- C15 Cr<sub>2</sub>Hf: r2SCAN meta-GGA formation energy per atom 0.08 eV/atom
- monoclinic lutetium scandium carbide (LuScC) (C2/m, no. 12): r2SCAN meta-GGA bulk modulus B 80 GPa
- tetragonal calcium arsenide (Ca<sub>2</sub>As) (I4/mmm, no. 139), H at an interstitial site: the study of a defect (r²SCAN+rVV10, against HSE06's band edges) E<sub>f</sub>(defect) at E<sub>F</sub> = (E<sub>V</sub> + E<sub>C</sub>)/2 for the most favorable chemical potentials 0.12 eV
- gasparite-(La) (LaAsO<sub>4</sub>): HSE06 hybrid DFT atomic volume 13.9 Å³ per atom
- tetragonal HfRbON (001) surface (P4/nmm, no. 129): r²SCAN+rVV10 ionisation energy 2.43 eV
- KAgMgSnO4 (P21/m): r2SCAN meta-GGA formation energy per atom -1.82 eV/atom
- trigonal indium hafnium nitride (InHf<sub>2</sub>N<sub>3</sub>) (P-3m1, no. 164): r2SCAN meta-GGA formation energy per atom -1.32 eV/atom
- rhombohedral calcium iron oxide (Ca<sub>2</sub>Fe<sub>2</sub>O<sub>5</sub>) (R-3m, no. 166): r²SCAN+U G 57 GPa, modulus of elasticity 150 GPa
- orthorhombic barium lutetium selenide (BaLu<sub>2</sub>Se<sub>4</sub>) (Pnma, no. 62): r2SCAN meta-GGA ε<sub>elec</sub> from r2SCAN 6.23
- tetragonal Mn<sub>8</sub>CoPt<sub>7</sub> intermetallic (I4/mmm, no. 139): r2SCAN meta-GGA atomic volume 14.4 Å³ per atom
- orthorhombic Mo<sub>3</sub>Sc<sub>2</sub>O<sub>12</sub>: r2SCAN meta-GGA formation energy per atom -2.68 eV/atom
- tetragonal HfSiTe (P4/nmm, no. 129): r2SCAN meta-GGA G 33 GPa, modulus of elasticity 79 GPa
- trigonal lanthanum iridium boride (La<sub>4</sub>Ir<sub>9</sub>B<sub>2</sub>) (P-3m1, no. 164): r²SCAN+rVV10 formation energy per atom -0.76 eV/atom
- hexagonal vanadium nitride (V<sub>5</sub>N<sub>6</sub>) (P6<sub>3</sub>/mcm, no. 193): r2SCAN meta-GGA bulk modulus B 280 GPa
- tetragonal ScNi<sub>3</sub> intermetallic (P4<sub>1</sub>2<sub>1</sub>2, no. 92), (110) face: r2SCAN meta-GGA surface energy σ 2.03 J/m^2
- monoclinic scandium telluride (Sc<sub>2</sub>Te<sub>3</sub>) (C2/c, no. 15): r2SCAN meta-GGA net spin moment 0.00 μB/atom
- orthorhombic HgCuTeBr (010) surface (Pmma, no. 51): r²SCAN+rVV10 surface energy σ 0.31 J/m^2
- monoclinic SrCa<sub>2</sub>Ni<sub>3</sub>Ir<sub>3</sub> intermetallic (C2/m, no. 12): r2SCAN meta-GGA atomic volume 16.9 Å³ per atom
- wadeite-type TiRb<sub>2</sub>Si<sub>3</sub>O<sub>9</sub>: HSE06 hybrid DFT formation energy per atom -2.84 eV/atom
- trigonal SnSbTeSeI (P321, no. 150): r²SCAN+rVV10 formation energy per atom -0.33 eV/atom
- hexagonal tungsten molybdenum beryllium boride (WMo<sub>6</sub>Be<sub>6</sub>B<sub>8</sub>) (P6<sub>3</sub>/m, no. 176), (11-20) face: r2SCAN meta-GGA surface energy σ 2.93 J/m^2
- hexagonal titanium vanadium zinc carbide (TiV<sub>2</sub>ZnC<sub>2</sub>) (P6<sub>3</sub>/mmc, no. 194): r2SCAN meta-GGA atomic volume 11.4 Å³ per atom
- orthorhombic CeTm<sub>2</sub>Co intermetallic (Pnma, no. 62): r2SCAN meta-GGA (remark: 4f moments left out) largest atomic magnetic moment 0.41 μ_B, net magnetization 0.13 T, magnitude of the spin polarization at the Fermi level 71 %, min(E<sub>non</sub>-FM) − E<sub>FM</sub> 17 meV per magnetic atom
- Ga2TaSbO8 (C2/c): an optimally tuned hybrid (PBE-based) tuned short-range exact-exchange mixing parameter 25.9 %, Wannier spread Ω of the orbital used for tuning 0.92 Å²
- NbAs (I41md): r²SCAN+rVV10 formation energy per atom -0.82 eV/atom
- rock-salt BaO (Fm-3m): r2SCAN meta-GGA density ρ 5.98 g/cm³, cohesive energy 5.20 eV/atom; vs lab value: density = 5.992 g/cm³ (cubic, single crystal, 298 K), cohesive energy = 241 kcal/mol (298 K)
- cubic Sc<sub>3</sub>Ta<sub>3</sub>Os<sub>8</sub>Sn<sub>2</sub> intermetallic (Pm-3m, no. 221), (211) face: r²SCAN+rVV10 surface energy σ 3.11 J/m^2
- trigonal ZnCuLaSrSi<sub>2</sub> (10-12) surface (P3m1, no. 156): r2SCAN meta-GGA surface energy σ 1.04 J/m^2
- triclinic Ba<sub>4</sub>Fe<sub>3</sub>VS<sub>8</sub>O<sub>32</sub> (P-1, no. 2): r²SCAN+U formation energy per atom -2.11 eV/atom
- Ti3O (P63/mmc), (10-11) surface: r2SCAN meta-GGA surface energy σ 2.13 J/m^2
- bismuth iron garnet (Fe<sub>5</sub>Bi<sub>3</sub>O<sub>12</sub>): r2SCAN meta-GGA net spin moment 0.25 μB/atom
- tetragonal Ac<sub>2</sub>C<sub>2</sub>N (I4<sub>1</sub>/amd, no. 141): r²SCAN+rVV10 atomic volume 19.8 Å³ per atom